Compound; System; Theory; Remark; Result
Zn-site-doped ZnO (P63mc, [Sb]/([Sb]+[Zn]) = 2.78%, N_Sb = 1.2×10²¹ cm⁻³); periodic array of neutral dopants, at the undoped r2SCAN lattice, site symmetry 3m, no spin-orbit coupling; TASK on r²SCAN geometries; "the same calculation in HSE06 missed its lab check; another form is close in energy, and other methods may prefer it"; "calculated carrier-induced bandgap shift at matched electron density (undoped host, uniform neutralising background) -0.068 eV; optical band gap widening (undoped host, same electron concentration, jellium background) 1.225 eV; optical effective mass of the undoped host with the same number of electrons added in a jellium background 0.458 mₑ; bare plasma energy of the jellium-doped host at the same electron density 1.88 eV"
InAs (F-43m) with Ge replacing 1.56% of the In atoms (2.8×10²⁰ cm⁻³); periodic array of neutral dopants, at the undoped r2SCAN+rVV10 lattice, no spin-orbit coupling; DFT-r2SCAN; the same calculation in HSE06 missed its lab check; calculated carrier-induced bandgap shift at matched electron density (undoped host, uniform neutralising background) -0.004 eV
SiGe (F-43m) at 6.25% Sb occupancy of the Si site (1.5×10²¹ Sb atoms per cm³); ordered alloy, periodic array of neutral dopants, at the undoped r2SCAN lattice, no spin-orbit coupling; DFT-r2SCAN; the same calculation in HSE06 missed its lab check; calculated carrier-induced bandgap shift at matched electron density (undoped host, uniform neutralising background) -0.017 eV
3C polytype of SiC (F-43m) with phosphorus substituting for 6.25% of the carbon at a dopant density of 3.0×10²¹ cm⁻³; periodic array of neutral dopants, at the undoped r2SCAN lattice, no spin-orbit coupling; TASK on r²SCAN geometries; the same calculation in HSE06 missed its lab check; "calculated carrier-induced bandgap shift at matched electron density (undoped host, uniform neutralising background) -0.087 eV; optical effective mass of the undoped host with the same number of electrons added in a jellium background 0.382 mₑ; bare plasma energy of the jellium-doped host at the same electron density 3.30 eV"
Al-doped Si3Ge (P-4m2, 1.5×10²¹ cm⁻³, 12.5% of Ge sites substituted); ordered alloy, periodic array of neutral dopants, at the undoped r2SCAN lattice, no spin-orbit coupling; DFT-r2SCAN; the same calculation in HSE06 missed its lab check; "calculated ΔEg (undoped host, same hole density, jellium background) 0.032 eV; optical effective mass of the undoped host with the same number of holes in a jellium background 0.376 mₑ; unscreened free-carrier plasma energy of the dopant-free host under p-type jellium doping to the same carrier concentration 2.35 eV"
Fd-3m Ge_(1−x)Tl_x with x = 1.56% (6.8×10²⁰ substitutional Tl atoms per cm³); periodic array of neutral dopants, at the undoped r2SCAN lattice, no spin-orbit coupling, conduction band edge taken at L; LAK on r²SCAN geometries; the same calculation in HSE06 missed its lab check; "calculated ΔEg (undoped host, same hole density, jellium background) 0.003 eV; optical band gap widening (undoped host, same hole concentration, jellium background) 0.592 eV; optical effective mass of the undoped host with the same number of holes in a jellium background 0.297 mₑ; unscreened free-carrier plasma energy of the dopant-free host under p-type jellium doping to the same carrier concentration 1.78 eV"
InAs (F-43m) at 6.25% Mg occupancy of the In site (1.1×10²¹ Mg atoms per cm³); periodic array of neutral dopants, at the undoped r2SCAN+rVV10 lattice, no spin-orbit coupling; TASK on r²SCAN geometries; the same calculation in HSE06 missed its lab check; "calculated ΔEg (undoped host, same hole density, jellium background) 0.024 eV; optical band gap widening (undoped host, same hole concentration, jellium background) 0.595 eV; optical effective mass of the undoped host with the same number of holes in a jellium background 0.490 mₑ; unscreened free-carrier plasma energy of the dopant-free host under p-type jellium doping to the same carrier concentration 1.77 eV"
Ta-substituted InGaZnO4 (R3m, 25% of the Zn sublattice, 3.1×10²¹ cm⁻³); crystal with Ga and Zn in separate layers, periodic array of neutral dopants, at the undoped r2SCAN lattice, site symmetry m, no spin-orbit coupling; LAK on r²SCAN geometries; "the same calculation in HSE06 missed its lab check; another form is close in energy, and other methods may prefer it"; "calculated carrier-induced bandgap shift at matched electron density (undoped host, uniform neutralising background) 0.035 eV; optical band gap widening (undoped host, same electron concentration, jellium background) 2.733 eV; optical effective mass of the undoped host with the same number of electrons added in a jellium background 0.771 mₑ; bare plasma energy of the jellium-doped host at the same electron density 3.31 eV"